First-principles data

gold(III) fluoride (AuF₃) (#2) (no spin) was studied in r2SCAN+rVV10, where its mass per unit volume equals 7.72 g cm⁻³ and its atomization energy per atom equals 2.78 eV/atom. Experiment gives AuF3 (hexagonal, P6122) a density of 6.75 g/cm³ (298 K).
Within r2SCAN+U, TiGeMoO₆ (#31) is found to have a mass per unit volume of 5.54 g cm⁻³ and a signed distance to the hull of all other phases (positive above) of 33 meV/atom.
Within DFT (r2SCAN), Ca₂BaO₃ (#62) is found to have a mass per unit volume of 3.56 g cm⁻³, a signed distance to the hull of all other phases (positive above) of 253 meV/atom and an atomization energy per atom of 5.27 eV/atom.
Ni₃CoMn₄As₄ (#215) was studied in DFT (r2SCAN), where its mass per unit volume equals 7.17 g cm⁻³, its signed distance to the hull of all other phases (positive above) equals 24 meV/atom, its atomization energy per atom equals 3.96 eV/atom and its DOS(E_F) equals 0.36 per eV per atom.
Within r2SCAN+U, GaNiO₃ (#33) is found to have a mass per unit volume of 5.95 g cm⁻³ and a signed distance to the hull of all other phases (positive above) of 108 meV/atom.
FeO(OH) (Pmc21) was studied in r2SCAN+U+rVV10, where its mass per unit volume equals 3.97 g cm⁻³. Measurements on FeO(OH) (α, goethite, Pnma) find a density of 4.26 g/cm³.
Ga₂Ge₃Bi₅ (#6) was studied in r2SCAN+rVV10, where its mass per unit volume equals 8.08 g cm⁻³, its signed distance to the hull of all other phases (positive above) equals 45 meV/atom, its atomization energy per atom equals 3.05 eV/atom and its DOS(E_F) equals 0.13 per eV per atom.
Within DFT (r2SCAN), Pt₃Fe (#139) is found to have a mass per unit volume of 18.09 g cm⁻³, a signed distance to the hull of all other phases (positive above) of 49 meV/atom, an atomization energy per atom of 5.68 eV/atom and a DOS(E_F) of 0.78 per eV per atom. When Pt3Fe (isoferroplatinum, Pm-3m) is measured, the density is 18.41 g/cm³ (calculated from X-ray cell).
scandium monosilicide (ScSi) (#63) was studied in DFT (r2SCAN), where its mass per unit volume equals 3.11 g cm⁻³, its signed distance to the hull of all other phases (positive above) equals 212 meV/atom, its atomization energy per atom equals 5.00 eV/atom and its DOS(E_F) equals 0.56 per eV per atom. In the lab, ScSi (CrB type, Cmcm) shows a density of 3.36 g/cm³.
Hf₃S₅ (#2) was studied in r2SCAN+rVV10, where its mass per unit volume equals 7.05 g cm⁻³, its signed distance to the hull of all other phases (positive above) equals 4 meV/atom, its atomization energy per atom equals 6.22 eV/atom and its DOS(E_F) equals 0.32 per eV per atom.
Within DFT (r2SCAN), HfAu₂O₅ (#14) is found to have a mass per unit volume of 10.61 g cm⁻³, a signed distance to the hull of all other phases (positive above) of 35 meV/atom and an atomization energy per atom of 4.91 eV/atom.
SnInPrSrO₆ (#7) was studied in DFT (r2SCAN), where its mass per unit volume equals 6.81 g cm⁻³ and its signed distance to the hull of all other phases (positive above) equals -3 meV/atom.
Within r2SCAN+rVV10, LaAl3Te6 (Cc) is found to have a mass per unit volume of 4.53 g cm⁻³, a signed distance to the hull of all other phases (positive above) of 53 meV/atom and an atomization energy per atom of 3.86 eV/atom.
Within r2SCAN+U, MnBeO₂ (#92) is found to have a mass per unit volume of 4.07 g cm⁻³ and a signed distance to the hull of all other phases (positive above) of 73 meV/atom.
Within DFT (r2SCAN), PtMn₂SrTe₆ (#1) is found to have a mass per unit volume of 6.10 g cm⁻³, a signed distance to the hull of all other phases (positive above) of 57 meV/atom, an atomization energy per atom of 3.48 eV/atom and a DOS(E_F) of 0.16 per eV per atom.
RhPS (Pca21) was studied in r2SCAN+rVV10, where its mass per unit volume equals 6.11 g cm⁻³, its signed distance to the hull of all other phases (positive above) equals -221 meV/atom and its atomization energy per atom equals 5.04 eV/atom. In the lab, RhPS (pyrite type) shows a density of 6.14 g/cm³ (298 K, X-ray density).
VNb₅S₈ (#53) was studied in DFT (r2SCAN), where its mass per unit volume equals 5.21 g cm⁻³, its signed distance to the hull of all other phases (positive above) equals 34 meV/atom, its atomization energy per atom equals 5.62 eV/atom and its DOS(E_F) equals 0.18 per eV per atom.
La2MoO5 (P4/m) was studied in DFT (r2SCAN), where its mass per unit volume equals 6.19 g cm⁻³, its signed distance to the hull of all other phases (positive above) equals -4 meV/atom and its atomization energy per atom equals 6.65 eV/atom.
Fe₅MnBi₃BaK₂O₁₅ (#2) was studied in DFT (r2SCAN), where its mass per unit volume equals 5.77 g cm⁻³, its signed distance to the hull of all other phases (positive above) equals 26 meV/atom and its atomization energy per atom equals 4.70 eV/atom.
Within DFT (r2SCAN), Li₃NaN (#227) is found to have a mass per unit volume of 1.22 g cm⁻³, a signed distance to the hull of all other phases (positive above) of 221 meV/atom, an atomization energy per atom of 2.26 eV/atom and a DOS(E_F) of 0.01 per eV per atom.
Within DFT (r2SCAN), Sc₂Fe₂Ba₃As₂O₅ (#139) is found to have a mass per unit volume of 5.69 g cm⁻³ and an atomization energy per atom of 5.59 eV/atom.
AlRuO3 (P-1) (no spin) was studied in DFT (r2SCAN), where its mass per unit volume equals 6.10 g cm⁻³ and its atomization energy per atom equals 5.71 eV/atom.
Within DFT (r2SCAN), Fe₂ThSiC (#63) is found to have a mass per unit volume of 8.57 g cm⁻³, a signed distance to the hull of all other phases (positive above) of -35 meV/atom, an atomization energy per atom of 5.94 eV/atom and a DOS(E_F) of 0.14 per eV per atom.
MoVF₈ (#14) was studied in r2SCAN+U+rVV10, where its mass per unit volume equals 3.91 g cm⁻³ and its signed distance to the hull of all other phases (positive above) equals 47 meV/atom.